Computed values

Q: What does HSE06+D3(BJ)//r2SCAN+rVV10 give for manganese cluster containing 6 atoms on alpha-cristobalite SiO2(101), single silanol density 4.9 per nm² (unreacted adsorbed state) (remark: the same calculation in r2SCAN+rVV10 missed its lab check; may include a change of the surface itself; a much lower form may have been missed; rests on an intact structure that is metastable against reacting with the surface; the program warned about an electronic state; the flat form may be barely stable, or a saddle; its magnetic state differs between methods; the flat form isn't level)?
A: The energy of the heaped or upright form less the flat-lying form is -1.78 eV.

Q: What does GGA-PBEsol give for Mo_4 on clean Ti-terminated TiN(111) (unreacted adsorbed state) (remark: the same calculation in r2SCAN+rVV10 missed its lab check; includes a change of the slab's own moment; the slab's magnetism may be an artefact)?
A: The energy of the heaped or upright form less the flat-lying form is 1.34 eV.